Simulation summary

r²SCAN predicts that Mo at the (11-24)[1-100] symmetric tilt grain boundary in hcp Ru (substituting for Ru 2.6 Å from the boundary plane, one solute atom per 0.65 nm²) (remark: this method missed its lab check) has a segregation energy from substitutional solution in bulk ruthenium (negative when the solute is bound) of -0.03 eV.